DFT results

rev-vdW-DF2 on r²SCAN+rVV10 geometries run on a-SiCN:H with 21 at.% H (modeled as Si46N32C26H28), reaction Si-C + NH3 → Si-NH2 + H-C of one molecule with one Si-C bond, one representative site: d(Si–C) = 1.91 Å, attacked Si neighbors 2 N + 2 C, leaving C neighbors 4 Si, ∠Si–C–Si = 98°, 118°, 137° from this bond (remark: barely checked against measurements; the glass is a bond-switching model; this glass's gap and easiest reactions may be those of defects; probably about 0.2 eV too low, to judge by coupled cluster on molecules) finished: reaction barrier measured from the free molecule and the empty glass = 2.42 eV, ΔE‡ relative to the molecule's lowest minimum beside the bond = 2.89 eV